Calculated properties

Q: What does DFT (r2SCAN) give for an O atom (bonded to 3 In and 1 Ga at 1.99 to 2.28 Å) in amorphous In-Ga-Zn oxide (In:Ga:Zn = 3:2:1) (defect-free, quenched sample 8) (remark: such values missed their lab check; a learned potential made the glass; the sign means little, as η is near 1)?
A: The ¹⁷O NMR quadrupolar coupling parameter C_Q is 3.13 MHz and the η (EFG) is 1.

Q: What does LAK on r²SCAN geometries give for an O atom (bonded to 3 Ga; 2.82 Å from the defect) at an O vacancy holding one H (charge -1; as H on metal; the missing O was bonded to 1 In and 2 Ga; nearest metals Ga at 1.3 Å, Ga at 2.0 Å, In at 2.2 Å, Ga at 3.5 Å and Ga at 3.6 Å) in a-In-Ga-O (cation ratio In:Ga = 1:5) (remark: such values missed their lab check; a learned potential made the glass; metals trap two of the electrons, and in HSE06 such forms are almost never as stable as charge +1)?
A: The ¹⁷O NMR quadrupolar coupling parameter C_Q is 6.71 MHz.

Q: What does HSE06 on r²SCAN geometries give for an O atom (bonded to 1 In, 1 Ga and 1 Zn; 2.18 Å from the defect) at interstitial H (charge +1; as a hydroxyl; nearest metals Zn at 2.5 Å, In at 2.7 Å, Zn at 2.7 Å, In at 2.8 Å and Ga at 3.1 Å) in non-crystalline In–Ga–Zn oxide with [In]:[Ga]:[Zn] = 2:3:1 (remark: such values missed their lab check; a learned potential made the glass; includes a lasting rearrangement of the glass)?
A: The ¹⁷O NMR quadrupolar coupling parameter C_Q is 5.67 MHz.

Task: estimate the DFT (r2SCAN) result for an O atom (bonded to 4 In at 2.12 to 2.38 Å) (the higher in coupling of 2 such) in a-In-Zn-O (cation ratio In:Zn = 5:1) (melt-quench model no. 7, without defects) (remark: such values missed their lab check; a learned potential made the glass).
Answer: ¹⁷O NMR quadrupolar coupling parameter C_Q -1.26 MHz and η (EFG) 0.27

Q: What does HSE06 on r²SCAN geometries give for an O atom (bonded to 3 Ga and 1 Zn; to 2 Ga and 1 Zn without the defect; 3.06 Å from the defect) at an O vacancy with one H 3.0 Å away (charge -1; as H on metal; the missing O was bonded to 2 Ga and 2 Zn; the metals nearest to the vacant site are Ga at 1.1 Å, Ga at 1.7 Å, Zn at 2.5 Å, Ga at 3.2 Å and Zn at 3.4 Å) in amorphous Ga-Zn oxide (Ga:Zn = 2:1) (remark: such values missed their lab check; a learned potential made the glass; metals trap two of the electrons; includes a lasting rearrangement of the glass)?
A: The ¹⁷O NMR quadrupolar coupling parameter C_Q is -2.61 MHz.

Task: estimate the HSE06 on r²SCAN geometries result for an O atom (bonded to 3 In and 1 Zn at 2.06 to 2.36 Å) in non-crystalline In–Ga–Zn oxide with [In]:[Ga]:[Zn] = 5:1:6 (melt-quench model no. 6, without defects) (remark: such values missed their lab check; a learned potential made the glass).
Answer: ¹⁷O NMR quadrupolar coupling parameter C_Q 4.08 MHz

Q: What does HSE06 on r²SCAN geometries give for an O atom (bonded to 2 In and 1 Ga; 3.74 Å from the defect) at an O vacancy (charge +2; the missing O was bonded to 1 In and 2 Ga; nearest metals Ga at 2.1 Å, In at 2.1 Å, Ga at 2.6 Å, Ga at 3.0 Å and In at 3.5 Å) in non-crystalline In–Ga–Zn oxide with [In]:[Ga]:[Zn] = 1:4:1 (remark: such values missed their lab check; a learned potential made the glass)?
A: The ¹⁷O NMR quadrupolar coupling parameter C_Q is 3.63 MHz.

Task: estimate the HSE06 on r²SCAN geometries result for an O atom (bonded to 1 In and 2 Ga; to 2 In and 2 Ga without the defect; 3.32 Å from the defect) at interstitial H (charge -1; as a hydroxyl; nearest metals In at 2.4 Å, Ga at 2.4 Å, Ga at 2.5 Å, Ga at 2.8 Å and Ga at 3.1 Å) in a-In-Ga-O (cation ratio In:Ga = 1:1) (remark: such values missed their lab check; a learned potential made the glass; it may ionize in a larger cell; metals trap two of the electrons, and in HSE06 such forms are almost never as stable as charge +1).
Answer: ¹⁷O NMR quadrupolar coupling parameter C_Q 4.27 MHz

Q: What does HSE06 on r²SCAN geometries give for an O atom (bonded to 3 Ga; 2.43 Å from the defect) at interstitial H (charge +1; as a hydroxyl; nearest metals Ga at 2.4 Å, Ga at 2.4 Å, Ga at 2.5 Å, Ga at 2.5 Å and Ga at 2.6 Å) in am-Ga2O3 (remark: such values missed their lab check; a learned potential made the glass)?
A: The ¹⁷O NMR quadrupolar coupling parameter C_Q is 6.05 MHz.

Task: estimate the DFT (r2SCAN) result for an O atom (bonded to 2 Ga and 1 Zn; 2.84 Å from the defect) at an O vacancy holding one H (charge -1; as H on metal; the missing O was bonded to 1 Ga and 3 Zn; nearest metals Ga at 1.8 Å, Zn at 2.0 Å, Zn at 2.0 Å, Zn at 2.6 Å and In at 3.3 Å) in non-crystalline In–Ga–Zn oxide with [In]:[Ga]:[Zn] = 1:3:6 (remark: such values missed their lab check; a learned potential made the glass; it may ionize in a larger cell; metals trap two of the electrons, and in HSE06 such forms are almost never as stable as charge +1).
Answer: ¹⁷O NMR quadrupolar coupling parameter C_Q 4.27 MHz and η (EFG) 0.67

Q: What does DFT (r2SCAN) give for an O atom (bonded to 4 Zn; 3.26 Å from the defect) at interstitial H (charge -1; as a hydroxyl; nearest metals Zn at 2.5 Å, Zn at 2.5 Å, Zn at 2.8 Å, Zn at 2.9 Å and Ga at 3.0 Å) in amorphous Ga-Zn oxide (Ga:Zn = 1:5) (remark: such values missed their lab check; a learned potential made the glass; metals trap two of the electrons, and in HSE06 such forms are almost never as stable as charge +1; includes a lasting rearrangement of the glass)?
A: The ¹⁷O NMR quadrupolar coupling parameter C_Q is 2.29 MHz and the η (EFG) is 0.79.

Task: estimate the HSE06 on r²SCAN geometries result for an O atom (bonded to 3 Ga; 3.28 Å from the defect) at an O vacancy (charge +2; the missing O was bonded to 3 Ga; nearest metals Ga at 2.0 Å, Ga at 2.2 Å, Ga at 2.2 Å, Ga at 3.1 Å and Ga at 3.6 Å) in a-Ga-Zn-O (cation ratio Ga:Zn = 5:1) (remark: such values missed their lab check; a learned potential made the glass; the sign means little, as η is near 1).
Answer: ¹⁷O NMR quadrupolar coupling parameter C_Q 4.54 MHz